formula & theory & remark & result \\
\hline
adsorbed SiHOC(CH3)(CHC(CH3)(O)) on Rh(211) & optB88-vdW//rev-vdW-DF2 & the same calculation in rev-vdW-DF2 missed its lab check; a bond is so stretched that an adsorbate may be little more than its pieces; some starts fell apart, so it may be short-lived & formation energy w.r.t. CH4(g) + H2O(g) + SiH4(g) + H2(g) 1.42 eV \\
CHCCH on the (110) surface of molybdenum & rev-vdW-DF2 & this method missed its lab check & reaction energy of formation from gaseous CH4 and gaseous H2 2.00 eV \\
Al(CH3)2Cp adsorbed on Al/Rh-terminated RhAl(110) & r2SCAN+rVV10//rev-vdW-DF2 & the same calculation in rev-vdW-DF2 missed its lab check & formation energy (against Al(CH3)2Cp(g)) -2.82 eV; E_form (ref. Al(s), CH4(g), H2(g)) 5.06 eV \\
Ni(CO)3 adsorbed on Ni-terminated δ-Ni2Si(100) (axes b < a < c) & r2SCAN+rVV10//rev-vdW-DF2 & the same calculation in rev-vdW-DF2 missed its lab check & formation energy referenced to solid Ni and gas-phase CH4, H2O and H2 3.91 eV \\